DFT results

Formula; Case; Theory; Remark; Result
amorphous Si3N4 with F and NH surface densities of 4.3 and 4.3 nm⁻², respectively; reaction HfCl4 → HfCl3* + Cl* (opening one of the surface's Si-N bonds), 1.16 nm² supercell; r2SCAN+rVV10; "its edge-sharing tetrahedra may be unusually reactive; one patch of a glass that a learned potential made; the slab has a lower form"; "length of the new Hf-N bond in the product 2.03 Å; length of the new Cl-Si bond in the product 2.07 Å"
reaction BH3* + F* → BH2* + HF* on the Mo(110) surface; -; rev-vdW-DF2; not checked against measurements; reaction energy (each species adsorbed separately) 1.48 eV